{"compound": "MgSiN2", "space_group": "Cm", "method": "r²SCAN", "avg. NN distance at the Si site (4 neighbors) [Å]": 1.773}